| compound | symmetry | case | functional | result | experiment |
|---|---|---|---|---|---|
| magnesium sulphide | Cmcm | - | AFQMC | cohesive energy 3.864 eV/atom | MgS (Fm-3m): cohesive energy = 4 eV per atom (from formation heats) |
| C3HITe3 | P2_1/c | under 4 GPa | HSEsol+SOC | calculated band gap 0.92 eV | - |
| SnGa2MgN4 | Pmm2 | - | PET-MAD-S 1.6 (machine-learned potential) | volume 12.1 Å³/atom | - |
| Zn4HgS2Te3 | Cm | -1.5% biaxial strain parallel to (001) | HSE06 | longest distance from Te to its first shell of neighbours 2.807 Å; strain normal to the (001) plane 1.450 % | - |
| TaVW6S12Se4 | Imm2 | - | HISS | largest spin moment on one atom 1.806 μB | - |
| MgBa2SeO6 | Fm-3m | +1.2% biaxial strain parallel to (001) | HSE06 | reflectance at 589 nm 11.20 %; refractive index at 589 nm 2.006; extinction coefficient at 589 nm 0.000; refractive index at 193 nm 2.045; extinction coefficient at 193 nm 0.042 | - |
| MoHf2Ge2 | P4/mbm | - | PET-OMat-S (machine-learned potential) | elastic constant C44 112.3 GPa; Poisson's ratio (Hill average) 0.246; longitudinal speed of sound in a polycrystal 5.012 km/s; transverse speed of sound in a polycrystal 2.907 km/s; elastic Debye temperature 369.4 K | - |
| W5HfTa4 | P4/mmm | - | HSE06 | volume 17.1 Å³/atom | - |